DFT-r2SCAN run on CuGa2Te4(001) surface (I-42m, no. 121) finished: r2SCAN energy change on adsorption of H2O without dissociation = -0.37 eV
DFT-r2SCAN run on Y4Cu2AuSb8(001) surface (P-4m2, no. 115) finished: r2SCAN energy change on adsorption of H2O without dissociation = -0.84 eV
DFT-r2SCAN run on Cu15Si4-type Li15Ge4(110) surface finished: r2SCAN energy change on adsorption of H2O without dissociation = -1.13 eV
DFT-r2SCAN run on Heusler Co2MnGa (Fm-3m), (110) surface finished: r2SCAN energy change on adsorption of H2O without dissociation = -0.46 eV
DFT-r2SCAN run on ordered Hf0.5Ti0.5N(10-14) surface (R-3m, no. 166) finished: r2SCAN energy change on adsorption of H2O without dissociation = -0.73 eV
DFT-r2SCAN run on Hf3Co8Ga (R3m), (01-12) surface finished: r2SCAN energy change on adsorption of H2O without dissociation = -1.14 eV
DFT-r2SCAN run on Pd6B(001) surface (C2/c, no. 15) finished: r2SCAN energy change on adsorption of H2O without dissociation = -0.40 eV
DFT-r2SCAN run on V2Cu3Sb4 (P63/mmc), (11-20) surface finished: r2SCAN energy change on adsorption of H2O without dissociation = -0.82 eV
DFT-r2SCAN run on PrIn2Bi (P4/mmm), (111) surface finished: r2SCAN energy change on adsorption of H2O without dissociation = -0.72 eV
DFT-r2SCAN run on BaPdIn2Si(112) surface (I4mm, no. 107) finished: r2SCAN energy change on adsorption of H2O without dissociation = -0.63 eV
DFT-r2SCAN run on YFe4Al8(110) surface (I4/mmm, no. 139) finished: r2SCAN energy change on adsorption of H2O without dissociation = -0.71 eV
DFT-r2SCAN run on Cu3AsSeS3 (Cm), (021) surface finished: r2SCAN energy change on adsorption of H2O without dissociation = -0.38 eV